Simulation summary

[DD-PBE0] nitrogen substituting for oxygen in amorphous indium gallium zinc oxide (In:Ga:Zn = 2:2:1), site mean (remark: a learned potential made the glass; not checked against measurements, and a related check on crystals missed): (+/−) defect level below the bottom of the conduction band = 1.26 eV, (+/−) defect level above the top of the valence band = 2.20 eV
[HSE06 hybrid DFT] Cl on O's site in amorphous Ga2O3, at an O site originally bonded to Ga at 1.83 Å, Ga at 1.91 Å, Ga at 1.92 Å (remark: a learned potential made the glass; not checked against measurements; one site in one model; the ion has left its site, so it's more like an interstitial near a neutral vacancy): (+/−) defect level below the bottom of the conduction band = 0.00 eV
[HISS] F_O in low-density a-InGaZnO4 (5.53 g/cm³), O site originally coordinated by Ga (1.83 Å), two Zn (1.98 and 2.49 Å) and In (2.16 Å) (remark: a learned potential made the glass; not checked against measurements; one site in one model; in a larger cell the conduction band may take its electrons): (+/−) defect level below the bottom of the conduction band = -0.55 eV
[HSE06 (relaxed in HSE06)] an O vacancy in amorphous In-Ga oxide (In:Ga = 1:1), mean over samples (remark: a learned potential made the glass; not checked against measurements; the RPA puts such levels lower in energy): EC − ε(+2/0) with each charge state at its lowest-energy site = -0.21 eV